Simulation summary

At the rev-vdW-DF2//r2SCAN+rVV10 level, the reaction [C7H17NO2Si]H* + HfCl4 → [C7H17NO2Si]HfCl3* + HCl at a full inhibitor layer of (3-aminopropyl)triethoxysilane (bound by APTES + H* → SiC7H18NO2* + C2H6O; 1.4 per nm²) on amorphous SiO2 with 4.1 OH per nm² (1.45 nm² cell) (remark: not checked against measurements; from a constrained structure, not a true saddle; one patch of a glass that a learned potential made; the products lie above the transition state; the slab has a lower form) shows an E$_{TS}$ relative to the separated reactants of 0.34 eV.